Formula & Symmetry & Theory & Result \\
\hline
Pd3Tl2Se2 (palladium thallium selenide) & R-3m & r2SCAN & Bader partial charge averaged over Pd sites -0.05 e; Bader partial charge averaged over Tl sites 0.48 e; Bader partial charge averaged over Se sites -0.41 e \\
CuAu2F6 (copper gold fluoride) & C2/c & r2SCAN & volume per atom 14.7 Å³ per atom \\
DyV6Sn6 & P6/mmm & r2SCAN & Dy 5d PDOS at EF (states/eV/Dy atom) 0.14; V 3d PDOS at EF (states/eV/V atom) 0.52; Sn 5s PDOS at EF (states/eV/Sn atom) 0.009; Sn 5p PDOS at EF (states/eV/Sn atom) 0.087 \\
orthorhombic calcium zirconium trioxide & Pnma & r2SCAN with spin–orbit coupling & hole-band spin splitting 0.00 meV; spin-splitting parameter α of the valence band 0.00 eV Å; energy separation of the spin-split conduction bands 0.00 meV; k-linear conduction-band spin-splitting coefficient 0.00 eV Å \\
V2CrMn intermetallic & P4/mmm & r2SCAN & average QTAIM atomic volume of V 11.2 Å^3; average QTAIM atomic volume of Cr 13.8 Å^3; average QTAIM atomic volume of Mn 14.6 Å^3 \\
Y2ScAg2 intermetallic & P4/mbm & r2SCAN & electric field gradient (EFG) Vzz at silver nuclei 9.92 ×10²¹ V/m²; ηQ(Ag) 0.04 \\
K2Sb2TeS3 & P1 & r2SCAN+rVV10 shifted to the HSE06 gap & refractive index at 589 nm in a direction 13° from the b axis 2.38; n(589 nm) at 40° from c 3.39; principal refractive index at 589 nm (22° from a) 3.91 \\
Rh2CuGe (rhodium copper germanide) & P4/mmm & r2SCAN & volume per atom 13.1 Å³ per atom \\